Formula & Space group & Theory & Stiffness matrix element C$_{24}$ [GPa] & Stiffness matrix element C$_{25}$ [GPa] & Stiffness matrix element C$_{26}$ [GPa] & Stiffness matrix element C$_{34}$ [GPa] & Stiffness matrix element C$_{35}$ [GPa] & Stiffness matrix element C$_{36}$ [GPa] \\
\hline
LiRbN$_2$H$_4$S$_2$O$_6$ & P$\bar{1}$ & r2SCAN & -2.5 & -0.8 & -2.5 & -0.4 & -4.1 & -1.5 \\